First-principles data

r²SCAN+rVV10 run on one C atom on free-standing graphene with a four-atom hole (one C and its three neighbours) (remark: barely checked against measurements) finished: E(host) + E(free atom) − E(host + atom) at the lowest-energy site = 8.51 eV, energy of the deepest site relative to adsorption on the pristine sheet = -7.51 eV
LAK on r²SCAN geometries run on orthorhombic Pmc2₁ MgZnO₂ with Ce at 2.6×10²¹ cm⁻³ on 12.5% of Mg sites, ordered alloy, periodically repeated neutral dopants, lattice constants fixed at the undoped r2SCAN values, no SOC (remark: not checked against measurements) finished: M_tot per dopant = 1.12 μ_B, local magnetization on Ce = 1.04 μ_B, magnetic moment on the nearest neighbors of Ce = -0.03 μ_B
r²SCAN+rVV10 run on otherwise clean Si0.75Ge0.25(001)-2×1, band of the bend of SiH bonded to three Si (2 modes per cell) at the reacting site before the step Cl* + H* → HCl(g) (at neighbouring atoms of two dimers in one row (Si-Cl and Si-H)), supercell cross-section 2.4 nm² finished: ω_harm (intensity-weighted mean) = 614 cm-1, vibrational wavenumber in the harmonic approximation with hydrogen exchanged for deuterium = 453 cm-1
DD-r²SCAN + one-dimensional multiphonon theory with HSE06 coupling run on monoclinic ZrO2 (P21/c), Cl on O's site, on the O site with 3 Zr neighbours at a mean 2.09 Å, net spin 1 μB at charge +2 and 0 μB at charge +1 (remark: one charge is never the lowest (negative U); the host also self-traps holes; from an extrapolated curve; such values missed their lab check badly, and real capture can be far faster) finished: σ_p(T = 300 K) for direct multiphonon capture of a hole at a defect of charge +1 = 7.3e-17 cm²